| compound | space group | case | functional | remark | result |
|---|---|---|---|---|---|
| Ir(111) surface with a 1/4 ML (2×2) oxygen overlayer in fcc hollow sites | - | N atom (in C4H12NSi; bonded to 2 C and Si, and to Ir of the surface) of reacted SiMe3(NMe2) (split into C4H12NSi (on Ir and O) and CH3 (on O)), 0.98 nm⁻² coverage | r2SCAN ΔSCF on r2SCAN+rVV10 geometries | its lab check passed, but had no case like this; other products may be lower | core-level N 1s binding energy (from the Fermi level, calibrated to one measured line) 399.25 eV |
| isolated system of one neutral hydrogen atom and one neutral platinum atom | - | most stable electronic state found, E = 0 for the dissociated atoms | scalar-relativistic MP2 | not checked against measurements | interaction energy (0.07 Å apart) 8430.8 eV; interaction energy (0.1 Å apart) 4795.3 eV; interaction energy (0.125 Å apart) 3275.3 eV; interaction energy (0.15 Å apart) 2337.1 eV; interaction energy (0.2 Å apart) 1294.4 eV; interaction energy (0.25 Å apart) 788.1 eV |
| low-density amorphous InGaZnO4 (4.75 g/cm³) | - | O atom (neighbours Ga at 1.84 Å (which has 4 O), In at 2.09 Å (4 O), In at 2.14 Å (5 O); 2.75 Å from the defect) at an O vacancy (charge +2; the missing O was bonded to 2 In and 1 Ga; nearest metals In at 2.1 Å, In at 2.3 Å, Ga at 2.7 Å, Ga at 3.3 Å and Ga at 3.9 Å) | DFT-r2SCAN | not checked against measurements; a learned potential made the glass; without the cell's charged background, about 0.2 eV higher per unit of positive charge; with the core hole its sign may differ | initial-state O 1s binding-energy shift (relative to its element's mean in the defect-free film) 0.25 eV; initial-state O 1s binding-energy shift (relative to the same atom without the defect) 0.41 eV |
| one B atom on free-standing monolayer h-BN with a divacancy | - | - | r2SCAN+rVV10 | r2SCAN+rVV10 missed the one such barrier measured; changing places with one of the sheet's atoms may be far easier | energy relative to the free atom (at the transition state for passing through) -10.36 eV; energy relative to an adatom on the pristine sheet (at the transition state for passing through) -9.73 eV |
| gaseous InMe(nBu) | - | name: butyl(methyl)indium | binary-encounter-Bethe (BEB) theory on Hartree-Fock orbitals with an ωB97M-V threshold | not checked against measurements | total electron-impact ionization cross section at 50 eV 17.3 Å²; total electron-impact ionization cross section at 70 eV 18.3 Å²; total electron-impact ionization cross section at 100 eV 17.7 Å²; total electron-impact ionization cross section at 200 eV 14.1 Å²; total electron-impact ionization cross section at 500 eV 8.33 Å²; total electron-impact ionization cross section at 1000 eV 5.08 Å² |
| 4H-SiC | - | Si-on-C antisite neighboring a C interstitial, 4H polytype, charge 0, C1 symmetry, local vibrational mode: the 2nd highest of 3 | PBEsol at r2SCAN's lattice | may lie within the host's longitudinal optical band | harmonic wavenumber 979 cm-1 |
| bare (110)-oriented tungsten surface | - | O atom (bonded to C, and to W of the surface; accepting an H bond from O) of intact adsorbed hexafluoroacetylacetone (enol), 0.88 nm⁻² coverage | r2SCAN+rVV10 | - | bond length O-C 1.41 Å; bond length O-W (to the surface) 2.00 Å; hydrogen-bond length from H to its acceptor (accepted from O) 1.59 Å; height above the adsorbate-free surface's top heavy atom 2.1 Å |
| OsAl | Pm-3m | - | RPBE + Boltzmann transport | the same calculation in r2SCAN missed its lab check | phonon-limited resistivity at 295 K 6.98 μΩ cm; phonon-limited resistivity at 373 K 8.98 μΩ cm; phonon-limited resistivity at 673 K 16.5 μΩ cm |
| Si2ON2 | Cmc21 | interstitial Al atom, best-case growth conditions for incorporation, μ_Al = -1.27 eV with the elemental standard state as zero | r2SCAN with HSE06 band edges | a lower state may be missing; an unsure finite-size correction; not checked against measurements | formation energy with Fermi level at valence band top (charge +3) -2.88 eV; formation energy with Fermi level at valence band top (charge +2) -0.73 eV; formation energy with Fermi level at valence band top (charge -3) 21.56 eV |
| Si(nPr)(OMe)3 adsorbed on amorphous Si3N4 with 4.3 NH2 and 4.3 NH per nm² | - | molecular adsorption, coverage 0.43 nm⁻² | rev-vdW-DF2//r2SCAN+rVV10 | not checked against measurements; one small patch, and a learned potential made the glass; the surface is metastable, as it has a lower form | adsorption energy (negative if bound) -0.78 eV |
| LaPdPb | P-62m | r²SCAN geometry | HSE06 + Boltzmann transport with a constant mean free path | the same calculation in r2SCAN missed its lab check; so anisotropic that a polycrystal's value can lie far from the mean | apparent carrier density from the size of the mean Hall coefficient at 295 K 2.19 ×10²² cm⁻³; Hall mobility at 295 K per nm of mean free path 0.704 cm²/(V s) |
| Co (0001), bare | - | MoO2Cl2 adsorbed on a full inhibitor layer of ethanol (bound by EtOH → C2H5O* + ½ H2; 5.4 per nm²), 1.47 nm² supercell | transition-state theory on r2SCAN+rVV10 | not checked against measurements; it binds more strongly between the inhibitors; rates may be too high at low temperature; the adsorbed precursor is ionized, so this holds only at about one per cell; with estimated vibrations | Arrhenius activation energy of molecular desorption (400 °C) 0.68 eV; log10 of the prefactor of molecular desorption in s⁻¹ (400 °C) 16.4; log10 of the rate constant of molecular desorption in s⁻¹ (250 °C) 9.9; log10 of the rate constant of molecular desorption in s⁻¹ (400 °C) 11.4; log10 of the rate constant of molecular desorption in s⁻¹ (550 °C) 12.3 |
| niobium at the Σ5 (210)[001] symmetric tilt grain boundary in bcc molybdenum | - | 0.89 nm² per solute atom | DFT-r2SCAN | only its sign was checked against measurements | Rice-Wang change in the work of separation per solute atom (negative if embrittling) (solute at its most stable site on either fracture surface) 0.00 eV; change in the work of separation per area (solute at its most stable site on either fracture surface) 0.00 J/m² |
| gaseous ZnCl(NHtBu) | - | - | PBE0-D3(BJ) | - | dipole moment 2.66 D; HOMO energy -6.59 eV; calculated HOMO-LUMO gap 5.75 eV; zero-point energy 364.2 kJ/mol; standard entropy at 298 K 413 J/(mol K); harmonic wavenumber of the strongest infrared band 1256 cm-1 |
| gaseous ZnCl(OEt) | - | name: chloro(ethoxo)zinc | ωB97M-V//ωB97X-D3(BJ) | - | O 2p share of the orbital emptied by vertical ionization 73 %; H 1s share of the orbital emptied by vertical ionization 15 %; C 2p share of the orbital emptied by vertical ionization 5 %; root-mean-square radius of the orbital emptied by vertical ionization 1.4 Å |
| h-BN | - | C at the B position, at the measured lattice, charge 0, spin 1/2, about C3v symmetry, nucleus: B with 3 N at 1.44 Å, 4.34 Å from the atom with the most spin, mean of 3 alike | DFT-HSE06 | in a test radical the isotropic part was over 25% off the all-electron value | isotropic ¹¹B hyperfine coupling a -0.03 MHz; axial ¹¹B hyperfine coupling b (A∥ = a + 2b) -0.39 MHz |